NH2/NH-terminated amorphous Si3N4 (4.3 NH2/nm², 4.3 NH/nm²), reaction N-H* + GeCl4 → N-GeCl3* + HCl, 1.16 nm² supercell, gas pressure 10 Pa / transition-state theory on ωB97M-V//r²SCAN+rVV10 (remark: r2SCAN+rVV10 missed its lab check on sticking probabilities; its edge-sharing tetrahedra may be unusually reactive; one patch of a glass that a learned potential made; the slab has a lower form) / base-10 logarithm of the reactive sticking coefficient, 250 °C -3.1
bare Mo(110), reaction MoCl5 → MoCl4* + Cl* at a full inhibitor layer of p-toluidine (bound by toluidine → C7H8N* + ½ H2; 2.0 per nm²), less one molecule per cell,, 1.54 nm² cell, gas at 10 Pa / transition-state theory on optB88-vdW//r²SCAN+rVV10 (remark: not checked against measurements; an upper limit; with estimated vibrations) / base-10 logarithm of the reactive sticking coefficient, 400 °C 0.0
bare TiN(100) surface, reaction [C4H9O3P]H* + MoF6 → [C4H9O3P]MoF5* + HF at a full inhibitor layer of butylphosphonic acid (bound by BuPO3H2 → PC4H10O3* + ½ H2; 5.6 per nm²), 1.78 nm² supercell, gas pressure 10 Pa / transition-state theory on optB88-vdW//r²SCAN+rVV10 (remark: not checked against measurements; from a constrained structure, not a true saddle; its electronic state is in doubt; with estimated vibrations) / base-10 logarithm of the reactive sticking coefficient, 400 °C -29.6
hydroxylated m-ZrO2(-111) with 4.5 × 10¹⁴ bridging OH/cm², reaction Hf(NEtMe)4 → Hf(NEtMe)3* + NEtMe* (with further changes of bonds; Hf(NEtMe)4 = tetrakis(ethylmethylamido)hafnium), 1.33 nm² supercell, gas pressure 10 Pa / transition-state theory on HSE06-D3(BJ)//r²SCAN+rVV10 (remark: r2SCAN+rVV10 missed its lab check on sticking probabilities; a higher saddle may lie on the way; an upper limit; no saddle was found) / base-10 logarithm of the reactive sticking coefficient, 250 °C 0.0
clean Ru(0001), reaction C3H8ClSi* + H2 → SiMe3Cl + H* at a full inhibitor layer of chlorotrimethylsilane (bound by SiMe3Cl → SiC3H8Cl* + ½ H2; 1.9 per nm²), 1.57 nm² supercell, gas pressure 10 Pa / transition-state theory on optB88-vdW//r²SCAN+rVV10 (remark: r2SCAN+rVV10 missed its lab check on layers' densities and losses; a barrierless path may exist; a higher saddle may lie on the way; some of the layer's molecules broke further as it was packed; the reference surface relaxed to a lower form; the surface rearranged as it relaxed) / base-10 logarithm of the reactive sticking coefficient, 250 °C -5.4
clean W(110), reaction MeSO3H → O3SMe* + H* (by O-H scission; MeSO3H = methanesulfonic acid), 1.13 nm² supercell, gas pressure 10 Pa / transition-state theory on r²SCAN+rVV10 (remark: this method missed its lab check on sticking probabilities; a lower, reacted state exists; an upper limit; no saddle was found) / base-10 logarithm of the reactive sticking coefficient, 250 °C 0.0
gas-phase addition Ta((CH3)3CN)(N(CH3)2)3 + H2 → TaH((CH3)3CNH)(N(CH3)2)3 / transition-state theory with Eckart tunneling on ωB97M-V//ωB97X-D3(BJ) (remark: not checked against measurements; may be far slower at low pressure) / log10 of the per-collision reaction probability at 100 °C in the high-pressure limit -18.7 / log10 of the per-collision reaction probability at 200 °C in the high-pressure limit -15.5 / log10 of the per-collision reaction probability at 300 °C in the high-pressure limit -13.4 / log10 of the per-collision reaction probability at 400 °C in the high-pressure limit -11.9
gas-phase ligand exchange Mo((CH3)3CN)2(N(CH3)2)2 + Si2H6 → MoH((CH3)3CN)2(N(CH3)2) + CH3N(CH3)SiH2SiH3 / transition-state theory with Eckart tunneling on ωB97M-V//ωB97X-D3(BJ) (remark: not checked against measurements) / log10 of the per-collision reaction probability at 100 °C in the high-pressure limit -13.6 / log10 of the per-collision reaction probability at 200 °C in the high-pressure limit -12.3 / log10 of the per-collision reaction probability at 300 °C in the high-pressure limit -11.4 / log10 of the per-collision reaction probability at 400 °C in the high-pressure limit -10.8
a-SiO2 (4.1 OH/nm²), reaction O-H* + Mo(NtBu)2(NMe2)2 → O-Mo(NtBu)2(NMe2)* + HNMe2 (Mo(NtBu)2(NMe2)2 = bis(tert-butylimido)bis(dimethylamido)molybdenum), 1.45 nm² supercell, gas pressure 10 Pa / transition-state theory on optB88-vdW//r²SCAN+rVV10 (remark: r2SCAN+rVV10 missed its lab check on sticking probabilities; an upper limit; no saddle was found; one patch of a glass that a learned potential made; the slab has a lower form) / base-10 logarithm of the reactive sticking coefficient, 250 °C 0.0
native oxide of tungsten, modeled as amorphous WO3 with 4.1 OH per nm², reaction O-H* + Hf(NEtMe)4 → O-Hf(NEtMe)3* + HNEtMe (Hf(NEtMe)4 = tetrakis(ethylmethylamido)hafnium), 1.46 nm² supercell, gas pressure 10 Pa / transition-state theory on r²SCAN+rVV10 (remark: this method missed its lab check on sticking probabilities; an upper limit; no saddle was found; one patch of a glass that a learned potential made) / base-10 logarithm of the reactive sticking coefficient, 250 °C 0.0
bare C54-TiSi2(001), reaction Mo(C6H6)2 → C12H11Mo* + H* (by C-H scission), 1.57 nm² cell, gas at 10 Pa / transition-state theory on rev-vdW-DF2//r²SCAN+rVV10 (remark: this method missed its lab check on sticking probabilities; a lower, reacted state exists; a structure isn't fully relaxed; the saddle may be that of another motion; the slab has a lower form) / base-10 logarithm of the reactive sticking coefficient, 250 °C -9.5
amorphous Ta2O5 with 4.7 OH per nm², reaction MoCl5 → MoCl4* + Cl* (with one of the surface's O pulled off it and onto the Mo in the product's settled form), 1.27 nm² cell, gas at 10 Pa / transition-state theory on optB88-vdW//r²SCAN+rVV10 (remark: r2SCAN+rVV10 missed its lab check on sticking probabilities; a higher saddle may lie on the way; an upper limit; no saddle was found; one patch of a glass that a learned potential made; other bonds change too; the slab has a lower form) / base-10 logarithm of the reactive sticking coefficient, 250 °C 0.0